Computed values

Cd6ZrO8 (space group Fm-3m)
functional: vdW-DF2
mean atomic volume: 15 Å³ per atom

RhNi3 (space group I4/mmm)
functional: r2SCAN
remark: without LO-TO splitting
top zone-centre optical mode: 267 cm-1

cubic Al3Y (space group Pm-3m), on the lattice of Mg3Y
functional: SCAN
D(E) averaged from about 0.2 eV below to about 0.2 eV above E_F: 0.537 states/eV per atom

hexagonal YHBr2 (space group P63/mmc), +2.4% biaxial strain in the (0001) plane, other dimensions held
functional: rVV10
remark: without LO-TO splitting
top zone-centre optical mode: 985 cm-1